Calculated properties

According to r²SCAN, the Pd-Ni-In compound PdNi₂In (P4/mmm, #123) (+2% biaxial strain in the (001) plane) has a density of states within about 0.2 eV of the Fermi level of 0.757 states/eV per atom, a mean Fermi velocity of 2.918 10⁵ m/s, a spin polarisation near the Fermi level of -64.60 %, a largest spin moment on one atom of 0.411 μB, an energy relative to the unstrained cell of 5.353 meV/atom and a mean in-plane stress, positive in tension of 2.995 GPa.